formula	case	method	remark	result
shorted Hf0.5Zr0.5O2-based FeCAP (Pca21 phase, (001) orientation) with CoSi2(001) electrodes terminated by silicon	8 cation planes thick, ordered alloy, fluorite-type CoSi2 strained to fit the film, abrupt single-domain model, polarization counted from cubic fluorite, with 1 O added for each outermost cation at its top interface	r²SCAN+rVV10	not checked against measurements; the electrode is strained by up to 5.1%; an electrode reconstructed	average electron barrier of the two contacts, poled up minus poled down -0.14 eV; energy difference between the two polarisation directions (upward minus downward) -0.11 J/m²; voltage on the top electrode that equalizes the depths of the two ferroelectric wells, to first order 0.10 V
TiN/o-HfO2/TiN stack in short circuit ((001)-oriented Pca2_1 film, Ti-terminated (111) electrodes)	8 cation planes thick, rock-salt TiN strained to fit the film, abrupt single-domain model, polarization counted from cubic fluorite, with 1/2 O removed and 1/2 N added for each outermost cation at its top interface	LDA on r²SCAN+rVV10 geometries	not checked against measurements; a band edge is near the Fermi level in r2SCAN+rVV10, so carriers may spill into the film; electrons in the film probably pin an interface's barrier	average electron barrier of the two contacts, poled up minus poled down -0.63 eV
a shorted capacitor of polar (Pca21) Hf0.5Zr0.5O2 (111) between Rh(111) electrodes	6 cation planes thick, ordered alloy, fcc Rh strained to fit the film, abrupt single-domain model, polarization counted from cubic fluorite, with 1/2 F added for each outermost cation at its top interface	r²SCAN+rVV10	not checked against measurements; rough, as the potential in the film isn't linear	average electron barrier of the two contacts, poled up minus poled down 0.23 eV
TiN/o-Hf0.5Zr0.5O2/TiN stack in short circuit ((001)-oriented Pca2_1 film, N-terminated (111) electrodes)	8 cation planes thick, ordered alloy, rock-salt TiN strained to fit the film, abrupt single-domain model, polarization counted from cubic fluorite, with 1/2 O added for each outermost cation at its top interface	RPBE on r²SCAN+rVV10 geometries	not checked against measurements; an electrode reconstructed	average electron barrier of the two contacts, poled up minus poled down -1.25 eV; energy difference between the two polarisation directions (upward minus downward) 0.12 J/m²
shorted capacitor of wurtzite Al0.67Sc0.33N (0001) on Pt(111) and under Nb-ended NbN(111)	8 cation planes thick, ordered alloy with zigzag chains of the rarer cation, fcc Pt and rock-salt NbN strained to fit the film, abrupt single-domain model	r²SCAN+rVV10	not checked against measurements; the top electrode is strained by up to 5.0%; a band edge is near the Fermi level in r2SCAN+rVV10, so carriers may spill into the film	average electron barrier of the two contacts, poled up minus poled down -0.82 eV
polar o-phase (Pca21) Hf0.5Zr0.5O2(001) with RuAl(110) top and bottom contacts shorted together	8 cation planes thick, ordered alloy, CsCl-type RuAl strained to fit the film, abrupt single-domain model, polarization counted from cubic fluorite, with 1/2 O removed and 1/2 N added for each outermost cation at its top interface	RPBE on r²SCAN+rVV10 geometries	not checked against measurements	average electron barrier of the two contacts, poled up minus poled down -0.01 eV; energy difference between the two polarisation directions (upward minus downward) 0.00 J/m²